First-principles data

Gadox (GOS) was studied in r2SCAN, where its electrons per atom (filled shells, Gd 5d) equals 1.4, its band centre from the valence band top (filled shells, Gd 5d) equals -2.78 eV, its electrons per atom (filled shells, Gd 4f) equals 7.1, its band centre from the valence band top (filled shells, Gd 4f) equals -3.06 eV, its electrons per atom (filled shells, O 2p) equals 4.8 and its band centre from the valence band top (filled shells, O 2p) equals -2.52 eV.
SmMoO₄Br (space group P1̄) was studied in r2SCAN, where its electrons per atom (filled shells, Br 4p) equals 5.5 and its band centre from the valence band top (filled shells, Br 4p) equals -1.27 eV.
CsKPdBr₄ (space group Pmmm) was studied in r²SCAN+rVV10, where its electrons per atom (filled shells, Br 4p) equals 5.5 and its band centre from the valence band top (filled shells, Br 4p) equals -1.85 eV.
Within r2SCAN, TaNb2MoCo2 (space group Fmm2) is found to have an electrons per atom (filled shells, Ta 5d) of 3.9, a band centre from the Fermi level (filled shells, Ta 5d) of -2.35 eV, an electrons per atom (filled shells, Nb 4d) of 4.3, a band centre from the Fermi level (filled shells, Nb 4d) of -2.34 eV, an electrons per atom (filled shells, Mo 4d) of 5.3 and a band centre from the Fermi level (filled shells, Mo 4d) of -2.31 eV.
Within r2SCAN, La₂Rh₂Pd (space group Immm) is found to have an electrons per atom (filled shells, Pd 4d) of 9.3 and a band centre from the Fermi level (filled shells, Pd 4d) of -2.86 eV.
Within r2SCAN, Mg₂NiIr₃Sn₄ (space group P4̄m2) is found to have an electrons per atom (filled shells, Ni 3d) of 8.9, a band centre from the Fermi level (filled shells, Ni 3d) of -1.82 eV, an electrons per atom (filled shells, Ir 5d) of 8.3, a band centre from the Fermi level (filled shells, Ir 5d) of -2.92 eV, an electrons per atom (filled shells, Sn 5s) of 1.4 and a band centre from the Fermi level (filled shells, Sn 5s) of -8.40 eV.
C₂₈H₁₆Cd₂N₄O₈ (space group P1̄) was studied in r²SCAN+rVV10, where its electrons per atom (filled shells, N 2p) equals 3.4, its band centre from the valence band top (filled shells, N 2p) equals -5.47 eV, its electrons per atom (filled shells, H 1s) equals 0.7, its band centre from the valence band top (filled shells, H 1s) equals -6.37 eV, its electrons per atom (filled shells, Cd 4d) equals 10 and its band centre from the valence band top (filled shells, Cd 4d) equals -6.65 eV.
orthorhombic Nd₂TiO₅ was studied in r2SCAN, where its electrons per atom (filled shells, Nd 5d) equals 1.2, its band centre from the valence band top (filled shells, Nd 5d) equals -2.25 eV, its electrons per atom (filled shells, Ti 3d) equals 2.0, its band centre from the valence band top (filled shells, Ti 3d) equals -2.81 eV, its electrons per atom (filled shells, O 2p) equals 4.9 and its band centre from the valence band top (filled shells, O 2p) equals -1.77 eV.
Within r2SCAN, FeRh₂B (space group Pnma) is found to have an electrons per atom (filled shells, Fe 3d) of 6.4, a band centre from the Fermi level (filled shells, Fe 3d) of -3.83 eV, an electrons per atom (filled shells, Rh 4d) of 8.3, a band centre from the Fermi level (filled shells, Rh 4d) of -3.32 eV, an electrons per atom (filled shells, B 2p) of 2.5 and a band centre from the Fermi level (filled shells, B 2p) of -4.81 eV.
Within r2SCAN, Ni₃AuSi₆ (space group R3̄m) is found to have an electrons per atom (filled shells, Ni 3d) of 8.9, a band centre from the Fermi level (filled shells, Ni 3d) of -3.75 eV, an electrons per atom (filled shells, Au 5d) of 9.5, a band centre from the Fermi level (filled shells, Au 5d) of -5.53 eV, an electrons per atom (filled shells, Si 3p) of 2.9 and a band centre from the Fermi level (filled shells, Si 3p) of -5.04 eV.
Within r²SCAN+U, NH₄FeBP₂O₈(OH) (space group P2₁/c) is found to have an electrons per atom (filled shells, N 2p) of 4.2, a band centre from the valence band top (filled shells, N 2p) of -6.97 eV, an electrons per atom (filled shells, H 1s) of 0.4, a band centre from the valence band top (filled shells, H 1s) of -7.05 eV, an electrons per atom (filled shells, Fe 3d) of 5.6 and a band centre from the valence band top (filled shells, Fe 3d) of -5.55 eV.
Ca₃Sn₂O₇ (space group Cmc2₁) was studied in r2SCAN, where its electrons per atom (filled shells, Sn 5s) equals 0.7, its band centre from the valence band top (filled shells, Sn 5s) equals -6.10 eV, its electrons per atom (filled shells, Sn 5p) equals 0.9, its band centre from the valence band top (filled shells, Sn 5p) equals -3.23 eV, its electrons per atom (filled shells, O 2p) equals 5.2 and its band centre from the valence band top (filled shells, O 2p) equals -1.37 eV.
La₂Co₃RuP₄ (space group P4̄m2) was studied in r2SCAN, where its electrons per atom (filled shells, La 5d) equals 2.4, its electrons per atom (filled shells, La 4f) equals 0.2, its band centre from the Fermi level (filled shells, La 4f) equals -2.15 eV, its electrons per atom (filled shells, Co 3d) equals 8.0, its band centre from the Fermi level (filled shells, Co 3d) equals -1.81 eV and its electrons per atom (filled shells, Ru 4d) equals 7.4.
Mo₅Rh₆Pd (space group Immm) was studied in r2SCAN, where its electrons per atom (filled shells, Mo 4d) equals 5.1, its band centre from the Fermi level (filled shells, Mo 4d) equals -2.95 eV, its electrons per atom (filled shells, Rh 4d) equals 8.2, its band centre from the Fermi level (filled shells, Rh 4d) equals -3.21 eV, its electrons per atom (filled shells, Pd 4d) equals 9.1 and its band centre from the Fermi level (filled shells, Pd 4d) equals -3.63 eV.
Within r2SCAN, La₄In₃Si (space group Pmm2) is found to have an electrons per atom (filled shells, In 5p) of 2.2, a band centre from the Fermi level (filled shells, In 5p) of -1.45 eV, an electrons per atom (filled shells, Si 3p) of 3.0 and a band centre from the Fermi level (filled shells, Si 3p) of -1.93 eV.
Ca₁₂Cu₆Al (space group Im3̄) was studied in r2SCAN, where its electrons per atom (filled shells, Cu 3d) equals 9.9, its band centre from the Fermi level (filled shells, Cu 3d) equals -3.03 eV, its electrons per atom (filled shells, Al 3p) equals 3.7 and its band centre from the Fermi level (filled shells, Al 3p) equals -0.95 eV.
Within r²SCAN+rVV10, Ba2GeBr6 (space group P21/c) is found to have an electrons per atom (filled shells, Ba 5p) of 6.0, a band centre from the valence band top (filled shells, Ba 5p) of -12.26 eV, an electrons per atom (filled shells, Ge 4s) of 2.0, a band centre from the valence band top (filled shells, Ge 4s) of -6.07 eV, an electrons per atom (filled shells, Ge 4p) of 1.7 and an electrons per atom (filled shells, Br 4p) of 5.6.
Within r2SCAN, FrCaAsO₄ (space group P2₁/m) is found to have an electrons per atom (filled shells, As 4s) of 0.5, a band centre from the valence band top (filled shells, As 4s) of -7.40 eV, an electrons per atom (filled shells, As 4p) of 1.2, a band centre from the valence band top (filled shells, As 4p) of -3.78 eV, an electrons per atom (filled shells, O 2p) of 5.1 and a band centre from the valence band top (filled shells, O 2p) of -1.59 eV.
Y₄Se₂S (space group R3̄m) was studied in r²SCAN+rVV10, where its electrons per atom (filled shells, Y 4d) equals 2.1, its band centre from the Fermi level (filled shells, Y 4d) equals -3.00 eV, its electrons per atom (filled shells, Se 4p) equals 4.6, its band centre from the Fermi level (filled shells, Se 4p) equals -4.91 eV, its electrons per atom (filled shells, S 3p) equals 4.6 and its band centre from the Fermi level (filled shells, S 3p) equals -5.73 eV.
Sn3BrF5 (space group P21/c) was studied in r2SCAN, where its electrons per atom (filled shells, F 2p) equals 5.6 and its band centre from the valence band top (filled shells, F 2p) equals -4.65 eV.
Ba₂Zn₃Ga₄Al (space group P4̄m2) was studied in r2SCAN, where its electrons per atom (filled shells, Ga 4p) equals 2.9, its band centre from the Fermi level (filled shells, Ga 4p) equals -2.34 eV, its electrons per atom (filled shells, Al 3p) equals 2.3 and its band centre from the Fermi level (filled shells, Al 3p) equals -3.33 eV.
Within r2SCAN, Ag4Zn5Al2 (space group P2/m) is found to have an electrons per atom (filled shells, Ag 4d) of 9.8, a band centre from the Fermi level (filled shells, Ag 4d) of -5.67 eV, an electrons per atom (filled shells, Zn 3d) of 10, a band centre from the Fermi level (filled shells, Zn 3d) of -7.90 eV, an electrons per atom (filled shells, Al 3p) of 2.8 and a band centre from the Fermi level (filled shells, Al 3p) of -4.18 eV.
ordered BaTe₀.₅S₀.₅ (space group P6₃/mmc) was studied in r²SCAN+rVV10, where its electrons per atom (filled shells, S 3p) equals 5.5 and its band centre from the valence band top (filled shells, S 3p) equals -1.73 eV.
Within r2SCAN, La₂CuAu (space group Amm2) is found to have an electrons per atom (filled shells, Au 5d) of 9.5 and a band centre from the Fermi level (filled shells, Au 5d) of -5.20 eV.